First-principles data

compound & symmetry & measured & method & volumetric mass density [g/cm3] & energy relative to the most stable decomposition products [meV atom⁻¹] & atomization energy per atom [eV/atom] \\
\hline
GeAsSe & Pnna, orthorhombic & density 5.03 g/cm³ (X-ray density, X-ray diffraction) & r2SCAN+rVV10 & 4.88 & -23 & 3.48 \\